Calculated properties

KI<sub>2</sub>O<sub>5</sub>F [P2<sub>1</sub>, no. 4] by r²SCAN+rVV10 -> ΔH<sub>f</sub> -0.9 eV per atom
In<sub>2</sub>Sn<sub>17</sub> [P-1, no. 2] by r²SCAN+rVV10 -> ΔH<sub>f</sub> 0.1 eV per atom
Pd4PtZnSe [P4/mmm] by DFT-r2SCAN -> ΔH<sub>f</sub> -0.3 eV per atom
ZnIn2S4 [P63mc] by r²SCAN+rVV10 -> ΔH<sub>f</sub> -0.8 eV per atom
BaIrGaGe<sub>2</sub> [Imm2, no. 44] by DFT-r2SCAN -> ΔH<sub>f</sub> -0.6 eV per atom
Ca<sub>6</sub>Ni<sub>2</sub>Si [P-3m1, no. 164] by DFT-r2SCAN -> ΔH<sub>f</sub> -0.2 eV per atom
Ba<sub>2</sub>HfTe<sub>2</sub>Se<sub>2</sub> [Pnma, no. 62] by r²SCAN+rVV10 -> ΔH<sub>f</sub> -1.8 eV per atom
YSeCl [Pmmn, no. 59] by r²SCAN+D4 -> ΔH<sub>f</sub> -2.4 eV per atom
Li1 Lu1 Pd2 [No. 139] by DFT-r2SCAN -> ΔH<sub>f</sub> -0.7 eV per atom
HfZrN [R3m, no. 160] by DFT-PBE -> ΔH<sub>f</sub> -1.1 eV per atom
BiNbO4 [P2/c] by DFT-r2SCAN -> ΔH<sub>f</sub> -2.3 eV per atom
romarchite (SnO) by optB86b-vdW -> ΔH<sub>f</sub> -1.4 eV per atom [lab value: formation enthalpy -285.8 kJ/mol (romarchite)]
CaPt<sub>5</sub> [P6/mmm, no. 191] by DFT-r2SCAN -> ΔH<sub>f</sub> -0.6 eV per atom
NaLiAl<sub>2</sub>Te<sub>4</sub> [I-4, no. 82] by r²SCAN+rVV10 -> ΔH<sub>f</sub> -0.8 eV per atom
Lu<sub>2</sub>ZrSb<sub>2</sub> [P4/nmm, no. 129] by r²SCAN+rVV10 -> ΔH<sub>f</sub> -1.0 eV per atom
Nb<sub>5</sub>B<sub>6</sub> [Cmmm, no. 65] by DFT-r2SCAN -> ΔH<sub>f</sub> -0.8 eV per atom